DFT results

Crystal; Symmetry; System; Functional; E_vac − E_VBM [eV]
orthorhombic LiBC5(010) slab; Amm2; thickness t = 11.5 Å; PBEsol+D3; 5.06
Pb3C2Ge; P3m1; (11-20) surface, 7.8 Å film; DFT (PBEsol); 4.26
tetragonal hafnia(100) slab; -; thickness t = 8.9 Å; HSE06@PBE; 6.24
orthorhombic In2GaSb3 (indium gallium antimonide); Imm2; (100) slab, thickness t = 9.0 Å; DFT (r2SCAN); 4.76
NaZnSb (sodium zinc antimonide); -; (100)-oriented slab, ~11 Å thick, outermost Na replaced by Li; DFT (r2SCAN); 4.29
monoclinic BiSb3Te6; Pm; nanosheet, 2 layers thick; HSEsol; 5.01
monoclinic ordered In0.5Ga0.5N(010) slab; Cm; thickness t = 6.7 Å; r2SCAN+D3(BJ)-ATM; 5.67
InGa5N6; P31m; (10-10) surface, 4.9 Å film; DFT (PBEsol); 5.81